CH3CH2OH* decomposition to CH2CH2OH* + H* over Ru(0001) in the presence of coadsorbed ethylcyclopentadienyl (EtCp) at 1.9 nm⁻², 1.59 nm² cell by r²SCAN+rVV10//rev-vdW-DF2 (remark: not checked against measurements) => ΔE of reaction with adsorbates at infinite separation -0.29 eV
Mo(CH2CHCHCH2)3(a) → Mo(CH2CHCHCH2)2(a) + CH2CHCHCH2(a) on the molybdenum (110) surface by RPBE//rev-vdW-DF2 (remark: this method puts whole depositions too far uphill) => ΔE of reaction with adsorbates at infinite separation -1.03 eV
amorphous SiO2 with a surface Si-CH3 density of 4.1 nm⁻², etch step (*O)3Si(CH3) + HCl(g) → (*O)3SiCl + CH4(g) (HCl replacing CH3), at the Si that starts bonded to O at 1.62, O at 1.64, O at 1.67 and C at 1.85 Å, whose 1.85 Å bond breaks, 1.45 nm² cell by HSE06-D3(BJ)//r²SCAN+rVV10 (remark: not checked against measurements; may include the release of crowding strain; one patch of a glass that a learned potential made; one site of one small amorphous model) => relative energy of the separated products (separated reactants = 0) -1.02 eV, reaction energy from separated reactants to adsorbed products -1.26 eV, E_des of the gaseous product 0.25 eV